{"formula": "a free-standing (111) film of 6 cation layers cut from polar orthorhombic (Pca21) HfO2", "case": "polar axis c, with 1 × (OH⁻ added on the positive face and H⁺ added on the negative face), doped with 2 Gd for Hf and 1 O vacancy per 45 Å² cell, dopants in the middle layers", "xc": "one-shot HSE06 on r2SCAN+rVV10 orbitals and geometries", "remark": "not checked against measurements; the doped film is only metastable", "solution energy E_sol referenced to C-type Gd2O3 and monoclinic HfO2 [eV per Gd]": 0.255}
{"formula": "a free-standing (101) film of 6 cation layers cut from tetragonal (P42/nmc) Hf0.5Zr0.5O2", "case": "indexed on a 3.6 × 3.6 × 5.2 Å cell, Hf and Zr in alternate planes, with 2 H2O taken up on each face, doped with 2 Gd for Hf and 1 O vacancy per 45 Å² cell, dopants in the outermost cation layer at the face with the higher vacuum level before doping", "xc": "PBEsol on r2SCAN+rVV10 geometries", "remark": "not checked against measurements", "solution energy E_sol referenced to C-type Gd2O3 and monoclinic HfO2 [eV per Gd]": -0.634}